DFT results

Calculations on Ti₂Pt₃AuAl₁₄ (P4mm, no. 99) with r²SCAN yield a volume of 16.7 Å³/atom.
Calculations on Co₄TlAs₁₂ (Im3̄, no. 204) with r²SCAN yield an enthalpy of formation of -0.20 eV atom⁻¹.
Calculations on Hf₃Be₅Si (P6̄m2, no. 187) with r²SCAN yield a G-modulus of 123 GPa and an E-modulus of 285 GPa.
With the study of a defect (r²SCAN, against HSE06's band edges), we obtain for interstitial H in BaYCuSe3 (Pnma) a formation energy of H_i⁺ at the VBM of 1.05 eV and a defect formation enthalpy at mid-gap E_F under the growth conditions most favourable to the defect of 1.86 eV.
With r²SCAN+rVV10, we obtain for Rh₃Bi₄ (C2/m, no. 12) a crystal density of 12.31 g/cm^3, a cohesive energy E_c of 4.13 eV atom⁻¹ and a N(E_F) of 0.47 per eV per atom.
With r²SCAN, we obtain for Ir₃PtZnGa₃ (P4mm, no. 99) a net magnetization of 0.00 μ_B/atom.
Calculations on Tl2UO4 (I4/mmm) with r²SCAN yield a volume of 18.8 Å³/atom.
Calculations on Zr₃Bi₂N₂ (R3̄m, no. 166) with r²SCAN yield a crystal density of 8.81 g/cm^3, a ΔE vs. competing phases of 80 meV/atom, a cohesive energy E_c of 5.64 eV atom⁻¹ and a N(E_F) of 0.35 per eV per atom.